Calculated properties

optB88-vdW//rev-vdW-DF2 predicts that an adlayer of atomic Ru on Ru(10-11) (periodic surface cell of 0.93 square nanometres) (remark: not checked against measurements; lies above a mixture of thinner and denser layers in rev-vdW-DF2) has an average formation energy per adsorbate with respect to solid Ru, 4.3 adsorbates/nm² of 0.55 eV, an average formation energy per adsorbate with respect to solid Ru, 7.6 adsorbates/nm² of 0.46 eV, an average formation energy per adsorbate with respect to solid Ru, 9.7 adsorbates/nm² of 0.28 eV and an average formation energy per adsorbate with respect to solid Ru, 11.9 adsorbates/nm² of 0.17 eV.

HSE06+D3(BJ)//r²SCAN+rVV10 predicts that a single Ti adatom on monolayer h-BN (unreacted with the surface) (remark: the same calculation in r2SCAN+rVV10 missed its lab check) has an energy gain on adsorption of an isolated atom, E(slab) + E(free atom) − E(adatom/slab) of 0.67 eV.

HISS predicts that a V_O filled by one H in amorphous In-Zn-O, In:Zn = 1:5 (remark: a learned potential made the glass; not checked against measurements; leaves out levels buried in the valence band; some of its traps are shallow in r2SCAN, and may ionise in a larger cell) has a scatter (standard deviation) over sites of the occupied Kohn-Sham defect level, q = -1 of 0.44 eV.

B2GP-PLYP-D3(BJ)//ωB97X-D3(BJ) gives gaseous BMe2(NEtMe) (name: (ethylmethylamino)dimethylborane) (remark: not checked against measurements) an adiabatic ionization energy of 8.28 eV.

r²SCAN+rVV10 on rev-vdW-DF2 geometries gives one niobium atom on an unsupported 1H-phase TaS2 monolayer with one sulfur vacancy on the upper side (remark: not checked against measurements; from below, a trap on the path costs more to leave; noisy, as this method makes the sheet falsely magnetic) a crossing barrier from the upper face to the lower face, with the landed adatom as initial state of 2.21 eV and a ΔE‡ for upward passage through the sheet, relative to the landing site on the lower face of 2.21 eV.

CCSD(T)//ωB97X-D3(BJ) gives the gas-phase ion-pair formation e⁻ + CoS2 → CoS⁺ + S⁻ + e⁻ (remark: not checked against measurements; a ground state's spin is unsure) a thermochemical threshold Eth(0 K) of 8.81 eV.

RPBE//r²SCAN+rVV10 predicts that the etch step (*Si)3SiF + HF(g) + H2O(g) → (*Si)2SiF2 + *SiH + H2O(g) (HF breaking the Si-Si back bond, with H2O as the proton's relay) on Si(111) covered by 1 ML H (one per top Si atom) (in-plane supercell area: 1.15 nm2) (remark: r2SCAN+rVV10 missed its lab check on barriers; a lower path may exist; other bonds change too) has an intrinsic activation energy (relative to the adsorbed reactant) of 2.28 eV, a transition state energy with respect to the separated reactants of 1.93 eV and a barrier for the reverse step, starting from the adsorbed products of 1.97 eV.

r²SCAN on HSE06 geometries gives the vacancy–H complex (v_{Zn}–H_{i}) in wurtzite zinc(II) oxide (space group P6_3mc, no. 186) (charge 0, spin 1/2, about C1 symmetry, nucleus: O with 3 Zn at 1.90 to 1.91 Å, 3.46 Å from the atom with the most spin, mean of 2 alike) (remark: in a test radical the isotropic part was over 25% off the all-electron value) a ¹⁷O hyperfine coupling (Axx + Ayy + Azz)/3 of -6.48 MHz and an electron–nuclear dipolar coupling constant T for ¹⁷O (A∥ = A_iso + 2T) of -7.51 MHz.

vdW-DF2 gives TaF5 adsorbed on bare Co(0001) (coverage 1.19 per nm², intact) (remark: the same calculation in r2SCAN+rVV10 missed its lab check; counts from the monomer, though the vapour can be largely dimers) a ΔE_ads (negative means binding) of -0.40 eV.

ωB97M-V//r²SCAN+rVV10 predicts that Si(nPr)Cl3 adsorbed on bare monoclinic WO3(001) (coverage 0.92 per nm², reacted: split into SiC3H7Cl2 (on O and W) and Cl (on W), 1 Si-Cl bond opened) (remark: not checked against measurements; other products may be lower) has an energy of reactive adsorption from the gas phase, negative for exothermic adsorption of -1.24 eV.

HSE06 predicts that a Ga vacancy near the interface of Al2O3 on GaN(0001) (6.1 Å into GaN from interface 1, Ga-face GaN (0001) / Al2O3, 4-fold N coordination) (remark: one site in one model; a metastable level; a broken-symmetry spin state; this method missed its lab check) has a trap energy ET − Ev in GaN band-edge reference, vertical transition +1 → 0 of 1.11 eV, a Franck-Condon relaxation energy in charge state 0 after the vertical transition from +1 of 0.39 eV, a trap energy ET − Ev in GaN band-edge reference, vertical transition 0 → +1 of 0.22 eV, a Franck-Condon relaxation energy in charge state +1 after the vertical transition from 0 of 0.50 eV and a mass-weighted displacement ΔQ between charge states +1 and 0 of 1.9 amu^½ Å.

DD-PBE0 on HSE06 geometries predicts that P on Si's site next to interstitial H in 4H-SiC (space group P63mc) (4H polytype, charge +1, spin 1/2, on the hexagonal site of Si, about C3v symmetry, nucleus: C with 4 Si at 1.86 to 1.89 Å, 4.36 Å from the atom with the most spin, mean of 3 alike) (remark: this charge is never the stable one) has a ¹³C Fermi contact term a of 16.3 MHz, a ¹³C anisotropic hyperfine parameter b (A∥ = a + 2b) of 2.20 MHz and a Voronoi atomic spin population ρ of 0.021 electrons.

HSE06 gives interstitial Au in cubic Y2O3 (space group Ia-3) a minimum Au–O interatomic distance in charge state +5 of 2.01 Å, a minimum Au–O interatomic distance in charge state +4 of 2.03 Å, a minimum Au–O interatomic distance in charge state +3 of 2.02 Å and a minimum Au–O interatomic distance in charge state +1 of 2.00 Å.

r²SCAN with semicore states gives an O atom (bonded to 1 In, 1 Ga and 1 Zn at 1.86 to 2.09 Å) in InGaZnO4 (amorphous, low density, 4.75 g/cm³) (quenched sample no. 8, free of defects) (remark: such values missed their lab check; a learned potential made the glass) a ¹⁷O quadrupole coupling C_Q (eQV_zz/h) of 5.12 MHz.

RPBE//r²SCAN+rVV10 predicts that the reaction PH3(g) + H* → PH2* + H2(g) (exchange with a surface group; the two bonds swap partners) at a surface Si atom on H-terminated Si0.75Ge0.25(001)-(2×1) at the in-plane lattice parameter of Si (−1.0% strain) (2.36 nm² simulation cell) (remark: not checked against measurements; one random arrangement of the alloy) has an adsorption energy before reaction (negative if bound) of 0.21 eV, an E(separated products) − E(separated reactants) of -0.07 eV, an energy of reaction from isolated reactants to adsorbed products, before any product desorbs of -0.07 eV and an energy required to desorb the gaseous product of 0.00 eV.

r²SCAN+rVV10 predicts that r-TiO2 (rutile phase) ((100) film strained 50% of the way to the lattice of WO2, space group Pnnm, the ideal rutile cell's axes) (remark: this method missed its lab check; its symmetry isn't settled; r2SCAN+rVV10 missed a lab check of how strain shifts anatase's soft mode; undoped rutile TiO2 comes out much too soft) has a frequency of the a-polarised soft phonon of 130 cm^-1, a soft phonon frequency for polarization along b of 103 cm^-1, a soft-mode frequency along the c axis of 149 cm^-1, a soft-mode dielectric strength normalised to the sum over all polar phonons (E ∥ a) of 0.98, a proportion of the ionic dielectric response along b arising from the soft phonon of 0.99 and a fraction of the c-axis ionic permittivity due to the soft mode of 1.

rev-vdW-DF2//r²SCAN+rVV10 gives the reaction O-H* + Mn(EtCp)2 → O-Mn(EtCp)* + EtCpH (first ligand exchange) on hydroxylated α-cristobalite SiO2(101) with 4.9 single silanols per nm² (1.63 nm² simulation cell) (remark: not checked against measurements) an energy required to desorb the gaseous product of 0.94 eV.

LAK on r²SCAN geometries gives an O vacancy (charge +1; the missing O was bonded to 1 In and 2 Ga; nearest metals Ga at 1.7 Å, In at 2.0 Å, Ga at 2.4 Å, Zn at 2.7 Å and Ga at 3.6 Å) in amorphous In-Ga-Zn oxide (In:Ga:Zn = 1:2:1) (remark: not checked against measurements; a learned potential made the glass; this form is never the stable one in HSE06) a second-moment width √M2 of the full In, Ga and H ESR hyperfine envelope of 129.2 mT, a root-mean-square width of the entire electron spin resonance spectrum arising from indium, gallium and hydrogen hyperfine interactions (neglecting the nucleus that broadens it most) of 63.0 mT and a normalized participation ratio of the spin density (~170-atom cell) of 0.051.

rev-vdW-DF2 predicts that the reaction Al(N(CH3)2)2(CH3O)* → Al(N(CH3)2)(CH3O)* + N(CH3)2* on Al-terminated Al3Ta(110) (remark: this method missed its lab check) has an activation energy (Ea) relative to the adsorbed reactant state of 0.93 eV and a transition-state energy referenced to the vapor-phase reactant of -2.49 eV.

ωB97M-V//ωB97X-D3(BJ) predicts that gas-phase fragmentation of the ZrF(OH)2⁻ anion to F⁻ and neutral Zr(OH)2 (remark: not checked against measurements; a ground state's spin is unsure) has a dissociation energy at 0 K of 4.13 eV.

one-shot HSE06 on r²SCAN+rVV10 orbitals and geometries predicts that a free-standing (111) film of 5 cation layers cut from polar orthorhombic (Pca21) HfO2 (polar axis c, at +3% biaxial strain, with 1 × (OH⁻ added on the positive face and H⁺ added on the negative face) per 48 Å² cell) (remark: not checked against measurements; sensitive to the arrangement of H; the k-mesh can miss a band edge) has an Eea relative to the bulk conduction-band edge (positively polarised face) of 1.78 eV and an Eea relative to the bulk conduction-band edge (negatively polarised face) of 0.90 eV.

transition-state theory on rev-vdW-DF2//r²SCAN+rVV10 gives the reaction [C2H3O2]* + Mo(PhEt)2 → [C2H3O2]Mo(PhEt)* + PhEt (Mo(PhEt)2 = bis(ethylbenzene)molybdenum) at a full inhibitor layer of acetic acid (bound by AcOH + OH* → C2H3O2* + H2O; 5.4 per nm²), less one molecule per cell, on a-Al2O3 with an OH site density of 7.2 sites/nm² (1.11 nm² supercell, gas pressure 10 Pa) (remark: not checked against measurements; a higher saddle may lie on the way; an unconfirmed saddle; one patch of a glass that a learned potential made; the reference layer relaxed to a lower form; the slab has a lower form; with estimated vibrations) a log10 of the net rate per site in s⁻¹ at 150 °C, ignoring competing reactions of -13.2, a log10 of the net rate per site in s⁻¹ at 250 °C, ignoring competing reactions of -10.9 and a log10 of the net rate per site in s⁻¹ at 350 °C, ignoring competing reactions of -9.3.

DD-r²SCAN predicts that a N-on-O antisite defect in orthorhombic disilicon dinitride oxide (space group Cmc2_1, no. 36) (ground-state structure at each charge state q) (remark: the supercell may bias an open shell's anisotropy; not checked against measurements) has a minimum eigenvalue of the elastic dipole tensor P(q = +1), electron chemical potential at the VBM (positive for a defect that expands the host) of 0.6 eV, an intermediate principal component of the defect elastic dipole in charge state +1, Fermi energy at the valence-band maximum, positive for a defect that expands the host of 1.3 eV and an elastic dipole tensor, max. principal value (q = +1, EF at VBM, > 0 for expansion) of 3.6 eV.

r²SCAN with semicore states gives an O atom (bonded to 3 In and 1 Zn at 2.07 to 2.34 Å) in amorphous multicomponent oxide with In, Ga and Zn cations in a mole ratio of 5:1:3 (quenched sample no. 2, free of defects) (remark: such values missed their lab check; a learned potential made the glass) a ¹⁷O quadrupole coupling C_Q (eQV_zz/h) of 4.03 MHz.